compound  functional  remark  thermodynamic energy threshold E_thr at 0 K [eV]
the gas-phase dissociative electron attachment e⁻ + Fe(CO)4(OH2) → Fe(CO)3(OH2)⁻ (as loosely held pieces) + CO  ωB97M-V//ωB97X-D3(BJ)  not checked against measurements; the double hybrid and the other functionals disagree; a ground state's spin is unsure  -0.07
gas-phase dissociative electron attachment e⁻ + InMe2(CH2Ph) → InMe(CH2Ph)⁻ + CH3  r2SCAN-D4//ωB97X-D3(BJ)  not checked against measurements  0.75
dissociative electron ionisation of isolated SO(OH) (products: SO, OH⁺, 2 e⁻)  CCSD(T)//ωB97X-D3(BJ)  not checked against measurements  15.76
gas-phase dissociative ionization e⁻ + CMe2 → CMe + CH3⁺ + 2 e⁻  B2GP-PLYP-D3(BJ)//ωB97X-D3(BJ)  not checked against measurements; a ground state's spin is unsure  13.20
dissociative electron capture by gaseous SnBrI₃ to give SnBrI₂⁻ and atomic iodine  ωB97M-V//ωB97X-D3(BJ)  not checked against measurements  -1.72
gas-phase dissociative ionization e⁻ + SiMe2Cl → SiMeCl⁺ + CH3 + 2 e⁻  ωB97M-V//ωB97X-D3(BJ)  not checked against measurements  10.85
dissociative (e,2e) reaction of gas-phase RhH(OAc)₂ leading to neutral RhH(OAc) and structurally rearranged OAc⁺  ωB97M-V//ωB97X-D3(BJ)  not checked against measurements  11.73
dissociative (e,2e) reaction of gas-phase CrF₅ leading to neutral CrF₄ and the F⁺ ion  B2GP-PLYP-D3(BJ)//ωB97X-D3(BJ)  not checked against measurements  18.93